Q: What does derived from Eliashberg theory (on r²SCAN's linear response, with PBEsol's spin-orbit correction) give for Hf₂AlGe₃ (space group Amm2, No. 38)?
A: The J_d (clean limit) is 0.00 MA/cm².

Task: estimate the derived from Eliashberg theory (on r²SCAN's linear response, with PBEsol's spin-orbit correction) result for Sn₄P₃ (space group R3̄m, No. 166).
Answer: J_d (clean limit) 4 MA/cm²

Task: estimate the derived from Eliashberg theory (on r²SCAN's linear response, with PBEsol's spin-orbit correction) result for Rb₂Sb₃Te₆ (space group C2/m, No. 12).
Answer: J_d (clean limit) 0.00 MA/cm²

Q: What does derived from Eliashberg theory (on r²SCAN's linear response, with PBEsol's spin-orbit correction) give for HfSiAs (space group P4/nmm, No. 129)?
A: The J_d (clean limit) is 5.3 MA/cm².

Task: estimate the derived from Eliashberg theory (on r²SCAN's linear response, with PBEsol's spin-orbit correction) result for ThWB₄ (space group Cmmm, No. 65).
Answer: J_d (clean limit) 0.00 MA/cm²

Q: What does derived from Eliashberg theory (on r²SCAN's linear response, with PBEsol's spin-orbit correction) give for Pd₂Te (space group Pnma, No. 62)?
A: The J_d (clean limit) is 4.2 MA/cm².

Task: estimate the derived from Eliashberg theory (on r²SCAN's linear response, with PBEsol's spin-orbit correction) result for ThRe₂Al₂B (space group P4/mmm, No. 123).
Answer: J_d (clean limit) 0.00 MA/cm²

Q: What does derived from Eliashberg theory (on r²SCAN's linear response, with PBEsol's spin-orbit correction) give for Hf₂MoAl₃ (space group P6₃/mmc, No. 194) (spin-orbit: if heavy)?
A: The J_d (clean limit) is 8.57 MA/cm².

Task: estimate the derived from Eliashberg theory (on r²SCAN's linear response, with PBEsol's spin-orbit correction) result for LaPd₄Sn₁₂ (space group Im3̄, No. 204).
Answer: J_d (clean limit) 8.62 MA/cm²

Q: What does derived from Eliashberg theory (on r²SCAN's linear response, with PBEsol's spin-orbit correction) give for W₂B (space group I4/m, No. 87)?
A: The J_d (clean limit) is 46.5 MA/cm².

Task: estimate the derived from Eliashberg theory (on r²SCAN's linear response, with PBEsol's spin-orbit correction) result for In4SbSe3 (space group I4/mmm).
Answer: J_d (clean limit) 25.5 MA/cm²

Q: What does derived from Eliashberg theory (on r²SCAN's linear response, with PBEsol's spin-orbit correction) give for C49 HfSi₂?
A: The J_d (clean limit) is 0.00 MA/cm².